Within PBEsol, WTiP2 (space group P-3m1) is found to have a Poisson's ratio (Hill average) of 0.225, a longitudinal speed of sound in a polycrystal of 6.650 km/s, a transverse speed of sound in a polycrystal of 3.963 km/s and an elastic Debye temperature of 537.4 K.